DFT-LDA predicts that SnGeSi2O8 [P1] (remark: doubtful: it includes the strain energy of another functional's geometry) has a formation energy referenced to the Cc phases of GeSiO4 and SnSiO4 of 5.008 meV per atom.